Compound, Symmetry, Case, Method, Calculated band gap [eV]
Cu1 H6 Ir1 K2 (11-20), No. 164, film thickness 11.3 Å, r2SCAN+D3(BJ), 1.6